formula; space group; case; method; remark; result
SiC; Cm; -; DFT-LDA; -; near-Fermi-level density of states (DOS, window half-width ≈ 0.4 eV) 0.170 states/eV per atom
TiMo3Se2Te6; P3m1, no. 156; -; mBEEF; -; near-Fermi-level density of states (DOS, window half-width ≈ 0.4 eV) 0.249 states/eV per atom
C26H16; P-1, no. 2; at 2 GPa; rVV10; "doubtful: the cell isn't fully relaxed; without LO-TO splitting"; highest Γ-point phonon frequency 3133 cm-1
La3YSc2O9; P3m1, no. 156; -; MACE-MPA-0 (machine-learned potential); -; lowest ω_opt(Γ) (< 0 if imaginary) 32.08 cm-1
KC2N2I; C2/m, no. 12; +2% uniaxial strain along [010]; hybrid DFT (HSE06); -; computed E_g (direct) 6.125 eV
Ca2ZrO4; I4/mmm, no. 139; -; DFT (PBEsol); -; hole effective mass (harmonic mean over directions) 1.365 m_e
Pb2SeTe; Pmn21; -; DFT-LDA; doubtful; average volume per atom 30.5 Å^3/atom
TiMoPbC; P63mc, no. 186; -; DFT-LDA; -; near-Fermi-level density of states (DOS, window half-width ≈ 0.2 eV) 0.409 states/eV per atom